DFT results

Al4Mn3WSi4 (C2/m) by PBEsol+DMFT at 600 K with a fixed double counting => proportion of states on the magnetic ions at the poorer edge of the DMFT band gap, defined as 0 if the gap is absent or set by a broad band 0.00 %
Sr3YCu8O16 (P-4) by r²SCAN (remark: the magnetic order is undecided) => maximum magnetic moment on an individual atom 0.16 μ_B, magnetic polarization J 0.04 T, modulus of the electron spin polarization P(E_F) 89 %, lowest energy among non-FM spin configurations, referenced to FM -1 meV per magnetic atom
RbSc(CO3)2 (C2/c), (11-1) surface by r²SCAN => specific surface energy 0.47 J/m²
Ti3N2(11-20) surface (R-3c) by r²SCAN => specific surface energy 2.70 J/m²
Nb2Ti2TlK3Te8 (P-3m1) by r²SCAN => modulus of rigidity 26 GPa, Young's modulus (Y) 64 GPa
Ru4Co3KO12 (Im-3) by r²SCAN => volumetric mass density 6.60 g/cm³, energy above the convex hull of competing phases 53 meV per atom, cohesive energy (E_coh) 4.96 eV atom⁻¹, total DOS at the Fermi energy 0.19 per eV per atom
KNaTiF6 (P4/nmm) by r2SCAN+rVV10 => enthalpy of formation -3.52 eV atom⁻¹
ZnFe2Mn (P4/mmm) by r²SCAN => modulus of rigidity 63 GPa, Young's modulus (Y) 165 GPa
Hg2OS (P2) by r2SCAN+rVV10 => computed minimum direct band gap 1.37 eV
BiTi2KTe (I4mm) by r²SCAN => modulus of rigidity 13 GPa, Young's modulus (Y) 34 GPa
Co3Ga (P4/mmm) by r²SCAN => enthalpy of formation -0.06 eV atom⁻¹
Al3MnGe (Pmm2) by r²SCAN => average volume per atom 16.4 Å³/atom